First-principles data

cesium palladium mercury bromide (Cs2PdHgBr6) (space group I4/mmm), uniaxial strain ∥ [100]: -1% by DFT (PBEsol) => calculated band gap 0.68 eV
silver iron sulfide (AgFeS2) (space group P6_3/mmc) by DFT-LDA => net magnetic moment 0.25 μB/atom
In2GaPBi2 (space group I-4m2) by HSE06 hybrid DFT => calculated band gap 0.00 eV
lanthanum palladium oxide (La3Pd2O7) (space group I4/mmm) by DFT (PBEsol) => formation energy -2.20 eV/atom
intermetallic BaRh3Zn2 (space group P6/mmm), -2.4% (0001) biaxial strain by OFR2 (remark: doubtful: the average over energy may be far from the value at the Fermi level itself, and can even change the other way) => density of states within about 0.2 eV of the Fermi level 1.100 states/eV per atom
Cd2NF (space group Fd-3m) by PET-MAD-S 1.6 (machine-learned potential) => shear modulus (Hill average) 27.99 GPa, Young's modulus (Hill average) 76.81 GPa, elastic constant C11 119.5 GPa, elastic constant C12 90.41 GPa, elastic constant C44 43.27 GPa, Poisson's ratio (Hill average) 0.372
sodium nickel tin oxide (Na2NiSnO4) (space group P2/m), parallel (FM) spin order by MS-PBEl => largest spin moment on one atom 1.652 μB
vanadium nickel gallium carbide (V4NiGaC2) (space group P-6m2) by SevenNet-0 (machine-learned potential) => bulk modulus 176 GPa
CaSF (space group C2/m) by r2SCAN meta-GGA => volume 18.7 Å³/atom
intermetallic ScTaAu8 (space group P4/m) by r2SCAN meta-GGA => formation energy -0.31 eV/atom
MnC18N5H16O4 (space group P-1), uniaxial strain ∥ [001]: +4.5% by GW (G₀W₀@r2SCAN) => calculated band gap 3.41 eV
6R-TaSe2 (space group R3m), P = 4.5 GPa by r2SCAN+D3(BJ) => density of states within about 0.2 eV of the Fermi level 0.537 states/eV per atom
intermetallic AgAl3 (space group P6_3/mmc), constrained to the RuAl3 lattice by SCAN => density of states within about 0.2 eV of the Fermi level 0.425 states/eV per atom
MgLa3O (space group Pm-3m), +1% uniaxial strain along [001] by r2SCAN meta-GGA => density 5.617 g/cm³, mean distance to the nearest neighbour 2.773 Å, shortest distance from Mg to its first shell of neighbours 3.613 Å, longest distance from Mg to its first shell of neighbours 3.636 Å, mean transverse strain -0.248 %
cesium lithium indium chloride (Cs2LiInCl6) (space group Fm-3m) by evGW@r2SCAN => calculated band gap 6.31 eV
V7Cu (space group Im-3m) by r2SCAN meta-GGA => bulk modulus 191 GPa
hafnium scandium gallium nitride (Hf4ScGaN2) (space group P-6m2), uniaxial strain ∥ [1-100]: +1% by PET-MAD-S 1.6 (machine-learned potential) => energy relative to the unstrained cell 1.200 meV/atom, uniaxial stress, positive in tension 2.341 GPa
Pd10SeS7 (space group P1), uniaxial strain ∥ [010]: -1% by r2SCAN meta-GGA => density of states within about 0.4 eV of the Fermi level 0.417 states/eV per atom, energy relative to the unstrained cell 0.499 meV/atom, uniaxial stress, positive in tension -0.930 GPa
intermetallic Pt5PdZn4 (space group P4/mmm) by MS0 => density of states within about 0.2 eV of the Fermi level 0.429 states/eV per atom
intermetallic FeCo3 (space group Pmmn), P = 7.5 GPa by DFT (PBEsol) => density of states within about 0.4 eV of the Fermi level 1.616 states/eV per atom, spin polarisation near the Fermi level 9.72 %, largest spin moment on one atom 2.157 μB
intermetallic Cd3PtAu2 (space group P4/mmm) by PET-OMAD-S (machine-learned potential) => elastic constant C44 41.18 GPa, Poisson's ratio (Hill average) 0.392, longitudinal speed of sound in a polycrystal 3.321 km/s, transverse speed of sound in a polycrystal 1.398 km/s, elastic Debye temperature 180.7 K
lithium cadmium gallium sulfide (LiCd2GaS4) (space group I-4) by mBEEF => mean electron effective mass 0.26 m_e
delafossite ScCuO2 (space group R-3m), +4.5% biaxial strain in the (0001) plane, other dimensions held by AM05 (remark: doubtful) => hole mass (harmonic mean over directions) 1.073 m_e
platinum nickel silicide (Pt2NiSi2) (space group P3m1) by DFT (PBEsol) => formation energy -0.34 eV/atom
intermetallic Hg4AgAl3 (space group P4/mmm) by r2SCAN meta-GGA => calculated band gap 0.00 eV
SnHgCu2Se2Te2 (space group P1), P1-ordered, unlike-pair fraction 67% by r2SCAN meta-GGA => energy relative to the C2 order 3.695 meV/atom
intermetallic VPt2Al4 (space group R-3m), uniaxial strain ∥ [1-100]: +3% by PBEsol+DMFT (remark: not the ground state) => largest lasting moment of a d shell in the paramagnet 2.505 μB, largest instantaneous moment of a d shell 2.915 μB
GaCuSi2O6 (space group R3) by r2SCAN meta-GGA => mean electron effective mass 0.37 m_e
intermetallic Y2Zn2In (space group P4/mbm) by DFT (PBEsol) => volume 21.9 Å³/atom
MoAsP (space group Pca21), +1% biaxial strain in the (001) plane by r2SCAN meta-GGA => longest distance from P to its first shell of neighbours 2.519 Å, strain normal to the (001) plane -0.654 %
Zn3Se2S (space group Pm) by r2SCAN meta-GGA => mean distance from the Zn site to its 4 nearest neighbours 2.414 Å
cubic double perovskite TaAlSr2O6, +0.5% (110) biaxial strain by DFT (PBEsol) => onset of strong absorption (10 per μm) 4.345 eV, reflectance at 589 nm 14.88 %, refractive index at 589 nm 2.256, extinction coefficient at 589 nm 0.000, refractive index at 193 nm 2.002, extinction coefficient at 193 nm 0.659